Calculated properties

Compound & Case & Method & Shortest Rh-C distance (center to ligand) [Å] & Longest Rh-C distance (center to ligand) [Å] & C-Rh-C angle [degrees] \\
\hline
gaseous Rh(CO)(CNMe) & name: carbonyl(methyl isocyanide)rhodium & ωB97X-D3(BJ) & 1.899 & 2.018 & 180 \\